Simulation summary

Within PBEsol ΔSCF on r2SCAN+rVV10 geometries, a C atom (in C6H20HfN3O3Sn; bonded to 3 H and N; C-N 1.47 Å; one of 2 alike) of the adsorbed product of the step Sn-O-H* + Hf(NMe2)4 → Sn-O-Hf(NMe2)3* + HNMe2 (earlier: SnCl4 binds at O-H and loses Cl as HCl, then H2O replaces the grafted group's Cl with OH, releasing HCl (three times)) on α-cristobalite SiO₂(101) slab with single (Q3) silanols at a coverage of 4.9 nm⁻² (coverage 0.61 per nm²) (remark: not checked against measurements; the product may have lower forms) is found to have a shift of the carbon 1s binding energy from that of carbon bonded to 3 H and one N in tetrakis(dimethylamino)hafnium vapour of 0.60 eV.
Tetrakis(dimethylamido)hafnium adsorbed on a full inhibitor layer of butylphosphonic acid (bound by BuPO3H2 → PC4H10O3* + H*; 3.8 per nm²) on clean TiSi₂(001) with the C54 structure (1.57 nm² cell) was studied in optB88-vdW//r2SCAN+rVV10 (remark: not checked against measurements; the slab has a lower form), where its non-dissociative adsorption energy (negative if bound) equals -1.14 eV.
Within PBEsol, Mo-site Ti at an edge dislocation with b ∥ ⟨100⟩ in molybdenum (Mo) (space group Im3̄m) (Burgers vector ⟨100⟩, line along ⟨011⟩, glide plane (011), one defect per 8.9 Å of line) (remark: the same calculation in r2SCAN missed its lab check in other metals) is found to have a binding energy to the dislocation (positive = attractive) of 0.04 eV.
Within DD-RSH-CAM, silicon at an interstitial site (Siᵢ) in GeAsSe (space group Pnna) is found to have a shortest Si–Se separation, defect charge +4 of 2.31 angstrom, a shortest Si–As separation, defect charge +2 of 2.36 angstrom and a shortest Si–As separation, defect charge +1 of 2.34 angstrom.
Within HSE06 on r2SCAN geometries, an O atom (of a hydroxyl; neighbours In at 2.06 Å (which has 4 O), In at 2.30 Å (5 O); H at 0.968 Å; 0.97 Å from the defect) at interstitial H (charge +1; as a hydroxyl; nearest metals In at 2.6 Å, In at 2.6 Å, Zn at 3.7 Å, Zn at 3.7 Å and Zn at 3.8 Å) in a-InGaZnO₄ at a low density of 4.75 g/cm³ (remark: such values missed their lab check; a learned potential made the glass) is found to have a ¹⁷O quadrupole coupling constant (C_Q) of 8.00 MHz and an asymmetry parameter η of the electric field gradient tensor of 0.64.
Within LAK on r2SCAN+rVV10 geometries, 2H-phase WS₂ (P63/mmc) with 4.17% V-for-W substitution (dopant concentration 7.7×10²⁰ cm⁻³) (bulk layered crystal, periodic array of neutral dopants, at the undoped r2SCAN+rVV10 lattice, no spin-orbit coupling) (remark: the same calculation in HSE06 missed its lab check) is found to have an optical hole mass with EF shifted rigidly in the undoped host bands to give the same hole count of 0.776 m₀ and an unscreened ħω_p (undoped host, rigid bands, same hole concentration) of 1.17 eV.
An oxygen self-interstitial (Oᵢ) in rutile tin dioxide (space group P4₂/mnm) (charge 0) was studied in r2SCAN, where its net atomic charge from Bader analysis for one O atom 0.0 Å from the center of the defect equals -0.71 e, its net atomic charge from Bader analysis for one O atom 1.5 Å from the center of the defect equals -0.71 e, its net atomic charge from Bader analysis for one Sn atom 2.0 Å from the center of the defect equals 2.58 e, its net atomic charge from Bader analysis for one Sn atom 2.2 Å from the center of the defect equals 2.61 e, its net atomic charge from Bader analysis for one O atom 2.5 Å from the center of the defect equals -1.28 e and its net atomic charge from Bader analysis for one O atom 2.6 Å from the center of the defect equals -1.27 e.
A defect pair of a substitutional silver impurity and hydrogen at an interstitial site (Ag_Si–Hᵢ) in silicon (Si) (charge +1, spin 1/2, about C1 symmetry, nucleus: Si with 4 Si at 2.36 to 2.37 Å, 3.76 Å from the atom with the most spin) was studied in r2SCAN on HSE06 geometries (remark: the isotropic part lacks core polarization), where its ²⁹Si Fermi contact term equals -21.4 MHz and its anisotropic ²⁹Si hyperfine constant b (A∥ = a + 2b) equals -4.51 MHz.